We ran optB88-vdW//rev-vdW-DF2 on dissociation of adsorbed Si2Cl6 into 2 SiCl3* on Co/Si-terminated CoSi(100) precovered with 3.4 PF3 nm⁻² (1.17 nm² surface supercell) (remark: the same calculation in rev-vdW-DF2 missed its lab check on clean surfaces' barriers; the barrier may be far too high, as the path may not begin at the reactant's lowest pose; further bonds break past the saddle) and found that its ETS − EIS, with the adsorbed reactant as initial state is 1.98 eV, its ETS relative to the gas-phase reactant is 0.73 eV and its ETS(covered) − ETS(clean), both relative to the gas phase is 2.20 eV.

When Al(acac)(CH3)(ads) → Al(CH3)(ads) + acac(ads) on Mo(111) (acac: acetylacetonate) is calculated with RPBE//rev-vdW-DF2, the ETS − EIS, with the adsorbed reactant as initial state is 1.47 eV.

We ran rev-vdW-DF2 on the dissociation of adsorbed IrCl(CO)3 into adsorbed Ir(CO)3 and Cl on CO-precovered Ir(111) (5.8 CO per nm²) (1.03 nm² surface supercell) (remark: this method missed its lab check on clean surfaces' barriers; the layer rearranges into a higher form than its reference, and a lower one may exist) and found that its ETS − EIS, with the adsorbed reactant as initial state is 0.23 eV, its ETS relative to the gas-phase reactant is -2.24 eV and its ETS(covered) − ETS(clean), both relative to the gas phase is 0.95 eV.

We ran RPBE//rev-vdW-DF2 on the surface reaction CH3CH(CH3)OH* → CH3C(CH3)OH* + H* over Ru(0001) at a Me-amd coverage of 3.1 per nm² (1.59 nm² cell, Me-amd: N,N'-dimethylacetamidinate) (remark: the barrier may be too high, as the path starts above the reactants' lowest state; the reactant is unbound in this method, so this means little) and found that its ETS − EIS, with the adsorbed reactant as initial state is 3.45 eV.

When the reaction Al(CH3CH(CH2)CH3)F2* → Al(CH3CH(CH2)CH3)F* + F* on Al-terminated D023-ZrAl3(110) is calculated with rev-vdW-DF2 (remark: this method missed its lab check), the ETS − EIS, with the adsorbed reactant as initial state is 0.46 eV and the ETS relative to the gas-phase reactant is -1.69 eV.

When CH3CH(CH2)NH2(a) → CH2CH(CH2)NH2(a) + H(a) on the Al-terminated (100) face of NiAl is calculated with rev-vdW-DF2 (remark: this method missed its lab check), the ETS − EIS, with the adsorbed reactant as initial state is 1.40 eV.

When the bond-breaking step that turns adsorbed SiHN(CH3)2 into adsorbed SiN(CH3)2 plus hydrogen adatom on Co/Si-terminated CoSi2(110) is calculated with RPBE//rev-vdW-DF2, the ETS − EIS, with the adsorbed reactant as initial state is 0.08 eV.

We ran RPBE//rev-vdW-DF2 on Al(N(CH3)2)Cl* → Al(N(CH3)2)* + Cl* on Al-terminated Ni2Al3(10-11) and found that its ETS − EIS, with the adsorbed reactant as initial state is 0.61 eV.

We ran RPBE//rev-vdW-DF2 on the reaction Hf(N(CH3)2)3* → Hf(N(CH3)2)2* + N(CH3)2* on Si-terminated HfSi(210) (axes b < c < a) (remark: the saddle has no imaginary mode on a rigid slab) and found that its ETS − EIS, with the adsorbed reactant as initial state is 1.11 eV.